Computed values

BiInS₃ (space group Pnma, no. 62) by r2SCAN shifted to the HSE06 gap+SOC -> n(0) 3.04, electronic part of the relative permittivity (εel) 9.24, refractive index at 589 nm 3.65, birefringence in the long-wavelength limit 0.229, optical anisotropy Δn (589 nm) 0.442, direct-transition absorption onset at α = 1 × 10⁴ cm⁻¹ 2.09 eV
Li3LaI6 (space group C2) by r2SCAN shifted to the HSE06 gap+SOC -> n(0) 2.02, electronic part of the relative permittivity (εel) 4.10, refractive index at 589 nm 2.10, birefringence in the long-wavelength limit 0.022, optical anisotropy Δn (589 nm) 0.027, Vd 19
Gd3CI3 (space group P21/m) by r2SCAN+rVV10 shifted to the HSE06 gap -> n(0) 5.84, electronic part of the relative permittivity (εel) 34.1, refractive index at 589 nm 2.25, birefringence in the long-wavelength limit 5.616, optical anisotropy Δn (589 nm) 1.220, direct-transition absorption onset at α = 1 × 10⁴ cm⁻¹ 0.26 eV
Cs₂RbAgF₆ (space group Fm3̄m, no. 225) by r2SCAN shifted to the HSE06 gap -> n(0) 1.62, electronic part of the relative permittivity (εel) 2.62, refractive index at 589 nm 1.67, Vd 12, direct-transition absorption onset at α = 1 × 10⁴ cm⁻¹ 3.11 eV, computed absorption onset energy minus bandgap 0.00 eV
Ca2NbMoO6 (space group P21/c) by r2SCAN+U shifted to the HSE06 gap -> n(0) 2.33, electronic part of the relative permittivity (εel) 5.45, refractive index at 589 nm 2.59, birefringence in the long-wavelength limit 0.029, optical anisotropy Δn (589 nm) 0.049, direct-transition absorption onset at α = 1 × 10⁴ cm⁻¹ 2.46 eV
LiCa₂NpO₆ (space group R3, no. 146) by r2SCAN shifted to the HSE06 gap -> n(0) 2.02, electronic part of the relative permittivity (εel) 4.07, refractive index at 589 nm 2.08, birefringence in the long-wavelength limit 0.038, optical anisotropy Δn (589 nm) 0.041, Vd 21
CdSe (space group R3m) by r2SCAN+rVV10 shifted to the HSE06 gap -> n(0) 2.47, electronic part of the relative permittivity (εel) 6.12, refractive index at 589 nm 2.67, birefringence in the long-wavelength limit 0.006, optical anisotropy Δn (589 nm) 0.020, direct-transition absorption onset at α = 1 × 10⁴ cm⁻¹ 1.59 eV [experiment: CdSe (P63mc): refractive index 2.4 (at 4300 nm), electronic permittivity 5.8 (optical dielectric constant), size of the birefringence 0.019 (single crystal, positive uniaxial)]
C15H13AgN8O3 (space group P-1) by r2SCAN+rVV10 shifted to the HSE06 gap -> n(0) 1.76, electronic part of the relative permittivity (εel) 3.11, refractive index at 589 nm 1.81, birefringence in the long-wavelength limit 0.178, optical anisotropy Δn (589 nm) 0.197, Vd 25
C₁₁H₁₃N₅NiOS₄ (space group P2₁, no. 4) by r2SCAN+rVV10 shifted to the HSE06 gap -> n(0) 2.09, electronic part of the relative permittivity (εel) 4.37, refractive index at 589 nm 2.79, birefringence in the long-wavelength limit 0.703, optical anisotropy Δn (589 nm) 1.487, direct-transition absorption onset at α = 1 × 10⁴ cm⁻¹ 2.19 eV
(H₃O)UVO₆ (space group P2₁/c, no. 14) by r2SCAN+rVV10 shifted to the HSE06 gap -> n(0) 1.97, electronic part of the relative permittivity (εel) 3.90, refractive index at 589 nm 2.03, birefringence in the long-wavelength limit 0.094, optical anisotropy Δn (589 nm) 0.074, Vd 22
Na₂SrCeF₈ (space group I4̄m2, no. 119) by r2SCAN shifted to the HSE06 gap -> n(0) 1.53, electronic part of the relative permittivity (εel) 2.34, refractive index at 589 nm 1.55, birefringence in the long-wavelength limit 0.006, optical anisotropy Δn (589 nm) 0.007, Vd 35
CZTS (space group I4̄2m, no. 121) by r2SCAN shifted to the HSE06 gap -> n(0) 2.78, electronic part of the relative permittivity (εel) 7.75, refractive index at 589 nm 3.03, birefringence in the long-wavelength limit 0.120, optical anisotropy Δn (589 nm) 0.169, direct-transition absorption onset at α = 1 × 10⁴ cm⁻¹ 1.18 eV [experiment: Cu2ZnSnS4 (I-4): refractive index 2.715 (at 400 nm, 300 K, spectroscopic ellipsometry), electronic permittivity 6.95 (Sellmeier extrapolation to infinite wavelength, spectroscopic ellipsometry)]
PtIn6Ga2O8 (space group Fm-3m) by r2SCAN shifted to the HSE06 gap -> n(0) 2.48, electronic part of the relative permittivity (εel) 6.14, refractive index at 589 nm 2.71, direct-transition absorption onset at α = 1 × 10⁴ cm⁻¹ 1.64 eV, computed absorption onset energy minus bandgap 0.06 eV, direct-transition absorption onset at α = 10 × 10⁴ cm⁻¹ 2.79 eV
PdAsO₄·H₂O (space group C2/c, no. 15) by r2SCAN shifted to the HSE06 gap -> n(0) 2.10, electronic part of the relative permittivity (εel) 4.41, refractive index at 589 nm 2.26, birefringence in the long-wavelength limit 0.120, optical anisotropy Δn (589 nm) 0.267, Vd 6.0
Ba₅Bi₂O₂ (space group C2/m, no. 12) by r2SCAN+rVV10 shifted to the HSE06 gap -> n(0) 2.91, electronic part of the relative permittivity (εel) 8.47, refractive index at 589 nm 3.77, birefringence in the long-wavelength limit 0.206, optical anisotropy Δn (589 nm) 0.894, direct-transition absorption onset at α = 1 × 10⁴ cm⁻¹ 1.51 eV
Mg(SH)I (space group P6₃mc, no. 186) by r2SCAN shifted to the HSE06 gap+SOC -> n(0) 2.02, electronic part of the relative permittivity (εel) 4.08, refractive index at 589 nm 2.08, birefringence in the long-wavelength limit 0.004, optical anisotropy Δn (589 nm) 0.005, Vd 24